DFT results

| Crystal | Space group | Functional | Atomic volume [A^3/atom] |
|---|---|---|---|
| RuOsPO<sub>5</sub> | C2/c | MACE-MPA-0 (machine-learned potential) | 11 |
| Sr2LaTe3 | P-3m1 | r2SCAN meta-GGA | 36 |